Within r2SCAN, NiPtS2 in P4_2/m is found to have a ρ_calc of 8.32 g/cm³, an E_hull (compound itself excluded from the hull) of 41 meV per atom and an E_coh of 4.54 eV per atom.

Within r2SCAN, YMoIBr5 in F222 is found to have a ρ_calc of 3.24 g/cm³, an E_hull (compound itself excluded from the hull) of 30 meV per atom and an E_coh of 3.59 eV per atom.

BaLaNbVO6 in C2/m was studied in r2SCAN, where its ρ_calc equals 6.56 g/cm³ and its E_coh equals 6.62 eV per atom.

TlFeO2 in R-3c was studied in r2SCAN, where its ρ_calc equals 7.60 g/cm³, its E_hull (compound itself excluded from the hull) equals -49 meV per atom and its E_coh equals 4.46 eV per atom.

NaFeSe2 in Pna21 was studied in r2SCAN, where its ρ_calc equals 3.71 g/cm³, its E_hull (compound itself excluded from the hull) equals 22 meV per atom and its E_coh equals 3.47 eV per atom.

LuCoAl2 in Cmcm was studied in r2SCAN, where its ρ_calc equals 7.16 g/cm³, its E_hull (compound itself excluded from the hull) equals 9 meV per atom, its E_coh equals 4.56 eV per atom and its N(EF) equals 0.67 per eV per atom.

Fr4Sb2S5 in Cm was studied in r2SCAN+rVV10, where its ρ_calc equals 5.23 g/cm³.

antifluorite Li2Se was studied in r2SCAN, where its ρ_calc equals 2.88 g/cm³, its E_hull (compound itself excluded from the hull) equals -334 meV per atom and its E_coh equals 3.33 eV per atom. In the lab, it shows a density of 2.83 g/cm³ (fluorite, X-ray) and a cohesive energy of 224 kcal/mol (298 K).

Na2HfS3 in C2/m was studied in r2SCAN, where its ρ_calc equals 4.28 g/cm³, its E_hull (compound itself excluded from the hull) equals -182 meV per atom and its E_coh equals 4.62 eV per atom.

Within r2SCAN, LuVO3 in Pnma is found to have a ρ_calc of 8.36 g/cm³, an E_hull (compound itself excluded from the hull) of -15 meV per atom and an E_coh of 6.77 eV per atom.

Within r2SCAN, LiNiN in P-6m2 is found to have a ρ_calc of 3.48 g/cm³, an E_coh of 3.75 eV per atom and a N(EF) of 0.385 per eV per atom.

Within PBE, Hf2V3Cr in R-3m is found to have a ρ_calc of 9.74 g/cm³, an E_hull (compound itself excluded from the hull) of 4 meV per atom, an E_coh of 5.54 eV per atom and a N(EF) of 1.58 per eV per atom.

Within r2SCAN, orthorhombic VIr is found to have a ρ_calc of 14.86 g/cm³, an E_coh of 6.50 eV per atom and a N(EF) of 0.403 per eV per atom.

Within r2SCAN, Sr2MnZn2Sb2O2 in I4/mmm is found to have a ρ_calc of 5.92 g/cm³, an E_coh of 3.71 eV per atom and a N(EF) of 0.049 per eV per atom.

TlHg2InTe4 in I-42m was studied in PBE, where its ρ_calc equals 6.27 g/cm³, its E_hull (compound itself excluded from the hull) equals 85 meV per atom, its E_coh equals 1.98 eV per atom and its N(EF) equals 0.11 per eV per atom.

Ag3F8 in P2_1/c was studied in r2SCAN, where its ρ_calc equals 5.29 g/cm³, its E_hull (compound itself excluded from the hull) equals -5 meV per atom and its E_coh equals 2.65 eV per atom.